monoclinic Cd4Cs2KP4Rb [C2/m], +1% equibiaxial strain in (010) / r²SCAN / hole mass (harmonic mean over directions) 0.129 m_e / energy relative to the unstrained cell 0.966 meV/atom / mean in-plane stress, positive in tension 0.626 GPa
tetragonal AlBN2 [P-4m2] / LDA (remark: doubtful) / hole mass (harmonic mean over directions) 0.918 m_e
tetragonal Au2Fe3 [P4/mmm] / GGA-PBEsol (remark: without LO-TO splitting) / highest zone-center phonon frequency 265 cm-1
orthorhombic cadmium silicon arsenide (CdSiAs2) [Ama2] / GGA-PBEsol / reflectance at 589 nm 37.67 % / refractive index at 589 nm 3.816 / extinction coefficient at 589 nm 1.138 / refractive index at 193 nm 1.138 / extinction coefficient at 193 nm 2.347
tetragonal CoP2SrV [I-4m2] / MACE-MPA-0 (machine-learned potential) / volume 18.0 Å³/atom
orthorhombic AgCoCuSn [Pmmm], under +1.5% shear between [010] and [100] / optB88-vdW / lowest optical phonon at the zone centre (negative if imaginary) 53.55 cm⁻¹
BaCuO6I [P-31c] / WC (remark: doubtful: it includes the strain energy of another functional's geometry) / formation energy -1.02 eV/atom
monoclinic GaLu2N6Sc3 [Pm] / PET-OMAD-S (machine-learned potential) / shear modulus (Hill average) 138.2 GPa / Young's modulus (Hill average) 335.0 GPa / Poisson's ratio (Hill average) 0.212 / longitudinal speed of sound in a polycrystal 6.991 km/s / transverse speed of sound in a polycrystal 4.224 km/s / elastic Debye temperature 617.5 K
orthorhombic Ag4GaIn [Cmcm], -1.5% biaxial (100) strain at constant perpendicular cell length / GGA-PBEsol / density of states within about 0.4 eV of the Fermi level 0.227 states/eV per atom / energy relative to the unstrained cell 5.856 meV/atom / mean in-plane stress, positive in tension -3.785 GPa
rhombohedral AgCl6Sr [R-3m] / r²SCAN / density of states within about 0.2 eV of the Fermi level 0.265 states/eV per atom
orthorhombic AlB4P2Sb3 [Fmm2] / r²SCAN+rVV10 / density of states within about 0.2 eV of the Fermi level 0.269 states/eV per atom
CsAgAu2Se2 [C2/m], +1.6% biaxial strain in the (001) plane / HSE / calculated band gap 2.65 eV
cubic manganese aluminum (MnAl) [Pm-3m], tetrahedral spin order / HSE / net magnetic moment 0.00 μB/atom
Zr6CN5 [C2/m], +2% uniaxial strain along [010] / r²SCAN / lattice constant a 5.621 Å / lattice constant b 9.975 Å / lattice constant c 5.626 Å / density 7.040 g/cm³ / mean distance to the nearest neighbour 2.290 Å / shortest distance from Zr to its first shell of neighbours 2.268 Å
TiCo5 [F-43m], +2.25% biaxial strain in the (001) plane, other dimensions held / r²SCAN (remark: doubtful) / net magnetic moment 1.29 μB/atom
trigonal Mg2S4Si [P-3m1], -1% [11-20] uniaxial strain / HSE / volume 19.8 Å³/atom
orthorhombic Co2Fe4Ni3Pd [Amm2] / r²SCAN / density of states within about 0.2 eV of the Fermi level 0.668 states/eV per atom / spin polarisation near the Fermi level -61.28 % / largest spin moment on one atom 3.068 μB
tetragonal lithium persulfide (LiS) [I4/mmm] / HSE / calculated band gap 2.54 eV
rhombohedral Mg7Se6Te [R3m] / r²SCAN / mean electron effective mass 0.22 m_e
orthorhombic AgAlCu [Imma] / PET-OMAD-S (machine-learned potential) / lowest optical phonon at the zone centre (negative if imaginary) 40.68 cm⁻¹
tetragonal Bi2MgO6 [P4_2/mnm], +3% strain along [110], no Poisson relaxation / HSE / calculated band gap 0.90 eV; vs experimental value: unstrained Bi2MgO6 (trirutile, P42/mnm): band gap 1.61 eV
tetragonal Al5Cu3IrPt [P4mm] / MACE-MPA-0 (machine-learned potential) / volume 13.5 Å³/atom
orthorhombic Ca3In [Cmcm] / MACE-MPA-0 (machine-learned potential) / shear modulus (Hill average) 11.93 GPa / Young's modulus (Hill average) 30.76 GPa / Poisson's ratio (Hill average) 0.289 / longitudinal speed of sound in a polycrystal 3.843 km/s / transverse speed of sound in a polycrystal 2.092 km/s / elastic Debye temperature 210.8 K
Li2SiF6 [P321], on the lattice of Li2GeF6 / HSE / calculated band gap 10.62 eV